Hf₂Ni₂AlSb (space group I-42d, no. 122); DFT (r2SCAN); volume 17.9 Å³/atom
Sr₂CaTe₃ (space group P-3m1, no. 164); SOGGA; hole mass (harmonic mean over directions) 0.309 m_e; shear modulus (Hill average) 22.85 GPa; Young's modulus (Hill average) 57.04 GPa; elastic constant C11 66.31 GPa; elastic constant C12 19.37 GPa